CuAg3Cd2Ge2S2Te6 (P1, triclinic) (under an applied pressure of 4 GPa) was studied in PET-MAD-S 1.6 (machine-learned potential), where its average volume per atom equals 26.3 Å³/atom.
lithium metavanadate (R-3, rhombohedral) was studied in PBEsol, where its average volume per atom equals 9.6 Å³/atom.
HfAlNbN3 (P3m1, trigonal) was studied in PET-OMat-S (machine-learned potential) (remark: without LO-TO splitting), where its ω_max(Γ) equals 652 cm⁻¹.
ZrTiGe2O8 (I-4) (+1.2% biaxial strain in the (001) plane) was studied in HSE06, where its cell parameter a equals 4.827 angstrom, its lattice parameter c equals 10.30 angstrom, its D_calc equals 5.707 g/cc, its mean NN distance equals 1.828 angstrom, its shortest Zr–X distance (X in the first shell) equals 2.119 angstrom and its longest Zr–X distance (X = first-shell neighbor) equals 2.266 angstrom.
CoMn (P4/mmm, tetragonal) was studied in r²SCAN (remark: doubtful: the cell isn't fully relaxed), where its average DOS within approximately ±0.4 eV of the Fermi level equals 1.054 states/eV per atom, its DOS spin polarization near E_F equals -66.15 % and its largest on-site spin moment equals 3.726 Bohr magnetons.
Within LDA, delafossite CuAlO2 (R-3m) (-1% uniaxial strain along [0001]) is found to have an E(ε) − E(0) of 1.841 meV/atom and a uniaxial stress (tension positive) of -5.879 GPa.
ordered Cd0.5Hg0.5Se (P4/mmm, tetragonal) (lattice fixed to that of CdHgS2) was studied in HSE03, where its calculated bandgap energy equals 0.00 eV.
CuAuSn (I4/mmm) was studied in HSE06, where its average volume per atom equals 18.3 Å³/atom.